| Crystal | Symmetry | Case | Functional | Result |
|---|---|---|---|---|
| wulfenite (PbMoO$_4$) | - | (001) slab, film thickness 6.0 Å | PET-OMat-S (machine-learned potential) | surface energy per unit area 0.2 J m-2 |
| Li$_4$NF | I4$_1$/a, no. 88 | (001) slab, film thickness 4.9 Å | PBEsol+D3 | ionization energy 2.1 eV |